Computed values

| Compound | System | Functional | Remark | Result |
|---|---|---|---|---|
| step in which adsorbed CH<sub>3</sub>CH<sub>2</sub>C(O)CHCHCHCH and adsorbed O react to give adsorbed CH<sub>3</sub>CH<sub>2</sub>C(O)CHCHCCH and adsorbed OH on Mo(110) | - | harmonic transition-state theory on optB88-vdW//rev-vdW-DF2 | the same calculation in rev-vdW-DF2 missed its lab check on barriers | log10 of the forward rate constant in s⁻¹ (200 °C, per site at unit coverages) -3.4; log10 of the forward rate constant in s⁻¹ (300 °C, per site at unit coverages) -0.5; log10 of the forward rate constant in s⁻¹ (400 °C, per site at unit coverages) 1.6; log10 of the backward rate constant in s⁻¹ (300 °C, per site at unit coverages) 3.5 |
| gas-phase ion-pair formation e⁻ + TaF5(OMe2) → TaF4(OMe2)⁺ + F⁻ + e⁻ | - | B2GP-PLYP-D3(BJ)//ωB97X-D3(BJ) | not checked against measurements | thermochemical threshold energy at 0 K 9.18 eV |
| O-deficient orthorhombic Pca2_1 ZrO<sub>2</sub> with uncompensated vacancies on 6.25% of the O sites | zero stress, Zr<sub>32</sub>O<sub>60</sub> supercell, single domain, axis 1 ∥ long axis, axis 3 ∥ P (fluorite reference) | DFT-LDA | not checked against measurements | elastic constant C11 376 GPa; elastic constant C22 354 GPa; elastic constant C33 271 GPa; elastic constant C23 112 GPa; elastic constant C13 118 GPa; elastic constant C12 166 GPa |
| bare monoclinic HfO2(-111) | reaction AlMe3 → AlMe2* + Me* (dissociative adsorption), 1.31 nm² cell | r2SCAN+rVV10 | - | highest occupied level of the slab (before the step, relative to vacuum) -6.86 eV; lowest unoccupied level of the slab (before the step, relative to vacuum) -2.34 eV; change in the cell's outward dipole (at the transition state, from the surface before the step) -0.05 e Å |